Computed values

Calculations on Pt1 Sb1 Sr1 [#187] ((0001) in-plane biaxial strain of +1.5%) with PBE yield a lowest optical phonon frequency at Γ (imaginary shown as negative) of 71.72 1/cm. With r²SCAN, we obtain for Nb2TiWO8 [Cm] (+1.5% uniaxial strain along [001], other dimensions held) a calculated band gap Eg of 0.00 eV. With optB86b-vdW, we obtain for Cd4 S2 Se1 Te1 [#99] a calculated band gap Eg of 0.00 eV. With PBEsol, we obtain for ordered Sc0.6Al0.4N [#71] ((001) in-plane biaxial strain of -0.5%) a maximum distance from N to its first-shell neighbors of 2.243 Å and an εzz (z normal to the (001) plane) of 0.221 %. With PBEsol, we obtain for Al1 In1 Mn1 [#69] ((010) in-plane biaxial strain of -2.4%) a maximum distance from In to its first-shell neighbors of 3.198 Å and an εzz (z normal to the (010) plane) of 0.742 %. Calculations on C2 Sn1 Ti1 [#166] ((0001) in-plane biaxial strain of -1.2%) with PET-OMat-S (machine-learned potential) yield a strain energy of 3.865 meV atom⁻¹ and a ⟨σ∥⟩ (tension positive) of -4.478 GPa. Calculations on B5 N6 Sc1 [#156] with r²SCAN (remark: doubtful: the average over energy may be far from the value at the Fermi level itself, and can even change the other way) yield an electronic density of states near the Fermi level (within about 0.4 eV) of 0.099 states/eV per atom. With PBE+U, we obtain for Ni2 O4 Rb3 [#9] a net magnetic moment μ of 0.00 μB per atom. With HSE06, we obtain for a 2D sheet of Ge1 S1 Se1 (remark: doubtful: the step to a band edge, which was taken from another method's bands, may not hold here) an electron affinity of 5.55 eV. With PBE, we obtain for HfZr3S8 [P1] a volume per atom of 20.7 A^3/atom. With r²SCAN, we obtain for C1 Mo2 N3 Ti2 [#160] an electronic density of states near the Fermi level (within about 0.2 eV) of 0.474 states/eV per atom. With SevenNet-0 (machine-learned potential), we obtain for O2 S2 Ta1 Y1 [#166] an elastic stiffness coefficient c11 of 251.0 GPa, an elastic stiffness coefficient c12 of 207.3 GPa, an elastic stiffness coefficient c13 of 59.24 GPa, an elastic stiffness coefficient c33 of 137.4 GPa and an elastic stiffness coefficient c44 of -49.63 GPa. With PW91, we obtain for As1 P1 Se8 Y2 [#119] (remark: doubtful: it includes the strain energy of another functional's geometry) an E_f of -0.71 eV atom⁻¹. Calculations on ordered MgCl1.5Br0.5 [#187] with PBEsol (remark: doubtful) yield a hole conductivity effective mass (directional harmonic mean) of 2.948 m₀. With LDA, we obtain for O6 Pb1 Sr1 Zr2 [#25] ((010) in-plane biaxial strain of +1.6%, no out-of-plane cell relaxation) (remark: doubtful) an electron band mass of 1.34 m₀. Calculations on Al1 Ga5 P6 [#156] (-1% [1-100] uniaxial strain) with HSE06@PBE yield a calculated Eg^dir of 2.166 eV.